Calculated properties

Al3 Cu1 Y2 [P3m1, no. 156]
functional: MACE-MPA-0 (machine-learned potential)
G_Hill: 49.29 GPa
polycrystalline Young's modulus (Hill): 119.6 GPa
C11: 151.9 GPa
C12: 42.97 GPa
C13: 40.93 GPa
C33: 90.54 GPa

Fe3 Pb1 Sn2 [P-6m2, no. 187]
functional: MACE-MPA-0 (machine-learned potential)
G_Hill: 43.95 GPa
polycrystalline Young's modulus (Hill): 113.4 GPa
C11: 171.4 GPa
C12: 88.87 GPa
C13: 39.66 GPa
C33: 146.2 GPa

Ir1 Ru2 Ti3 [P4/mmm, no. 123]
functional: PET-OMAD-S (machine-learned potential)
G_Hill: 84.93 GPa
polycrystalline Young's modulus (Hill): 224.7 GPa
C11: 302.6 GPa
C12: 172.3 GPa
C13: 156.1 GPa
C33: 329.8 GPa

CsAlSe2 [C2/c]
functional: PET-OMAD-S (machine-learned potential)
G_Hill: 8.03 GPa
polycrystalline Young's modulus (Hill): 20.19 GPa
ν_H: 0.258
longitudinal acoustic velocity (polycrystalline average): 2.488 km s⁻¹
transverse elastic wave velocity in the polycrystal: 1.421 km s⁻¹
θ_D from elastic constants: 146.3 K